amorphous Si3N4 with 4.3 F and 4.3 NH per nm², etch step (*N)3SiF + FNO(g) → (*N)2SiF2 + *N(NO) (FNO breaking the Si-N back bond), at the Si that starts bonded to F at 1.58, N at 1.73, N at 1.77 and N at 1.80 Å, whose 1.77 Å bond breaks, 1.16 nm² cell | r²SCAN+rVV10 (remark: one patch of a glass that a learned potential made; one site of one small amorphous model; the surface is metastable, as it has a lower form) | zero-point energy correction to the adsorption energy prior to reaction: 0.03 eV
clean monoclinic WO₃(001) surface, etch step HBr(g) → Br (on 1 W) + H (on 1 O) (HBr splitting its H-Br bond, starting over W and O), in-plane supercell area: 1.08 nm2 | r²SCAN+rVV10 | ZPE correction to the adsorption energy before reaction: 0.03 eV | ZPVE correction to ΔE_rxn (product relative to separated reactants): 0.10 eV